- Pb1 Ti5 (Cmmm): DFT (r2SCAN) density of states within about 0.2 eV of the Fermi level 1.125 states/eV per atom
- Al3 Ir1 Mn2 (P4/mmm): PBEsol+SOC density of states within about 0.2 eV of the Fermi level 0.674 states/eV per atom, largest spin moment on one atom 1.779 μB, largest orbital moment on one atom, in size 0.041 μB